Formula & Symmetry & Theory & Lowest optical phonon at the zone centre (negative if imaginary) [cm⁻¹] \\
\hline
Ga3NPSb & P3m1 & MACE-MPA-0 (machine-learned potential) & 40.87 \\